| formula | case | method | remark | EF − EC (undoped host with the same number of electrons in jellium) [eV] |
|---|---|---|---|---|
| R3m-structured InGaZnO₄ with 4.9×10²⁰ F atoms per cubic centimeter in place of 1% of its O atoms | Ga and Zn in different layers, q = 0 dopant with periodic images, nearest neighbors 1 Ga and 3 Zn, r2SCAN lattice of the undoped host, site point group 3m, no SOC | DFT (r2SCAN) | not checked against measurements; another form is close in energy, and other methods may prefer it | 0.789 |